Within DFT-LDA, Al(Ge) in MoTiSiGe (space group #25) (1 in every 8 substituted) is found to have a DOS within ~0.4 eV of EF of 0.665 states/eV per atom. Neutral V(Sc) in Hf5Sc3N8 (space group #166) (32 atoms/cell) was studied in hybrid DFT (HSE06), where its DOS within ~0.4 eV of EF equals 0.167 states/eV per atom. Within DFT (r2SCAN), PdNb11Se16 (space group #6) is found to have a DOS within ~0.4 eV of EF of 0.389 states/eV per atom. Within hybrid DFT (HSE06), Cd(Au) in purple gold (AuAl2) (1 in every 8 substituted) is found to have a DOS within ~0.4 eV of EF of 0.239 states/eV per atom.